First-principles data

Sr2CrSbO6 [C2/m] was studied in r²SCAN+U, where its size of the Cr NMR quadrupolar coupling C_Q equals 0.636 MHz, its maximum chromium nuclear quadrupole resonance (NQR) frequency equals 0.362 MHz, its V_zz(Sb) equals 0.60 ×10²¹ V/m², its EFG asymmetry (Sb) equals 0.96, its size of the Sb NMR quadrupolar coupling C_Q equals 7.85 MHz and its maximum antimony nuclear quadrupole resonance (NQR) frequency equals 2.09 MHz.
Cs2PdI2Cl2 [Cmmm] was studied in r²SCAN+rVV10, where its average electron effective mass equals 0.57 m_e.
Na4ZnU3N8 [R-3m] was studied in r²SCAN + spin-orbit coupling, where its E_g (r2SCAN+SOC) equals 0.99 eV.
Within r²SCAN+rVV10, Ca4PuSe5 [I4/mmm] is found to have an avg. Bader charge (Ca) of 1.49 e, an avg. Bader charge (Pu) of 1.44 e and an avg. Bader charge (Se) of -1.48 e.